First-principles data

With r2SCAN meta-GGA, we obtain for Zr2CoCuSn2 (P3m1) a DOS at the Fermi level (SOC included) of 0.08 per eV per atom.
Calculations on Li2MnSiO4 (Pmn21) with r²SCAN+U yield a conduction-band effective mass along a of 0.49 m_e, a c-axis electron effective mass of 0.50 m_e and an electron effective mass me* along the b direction of 0.53 m_e.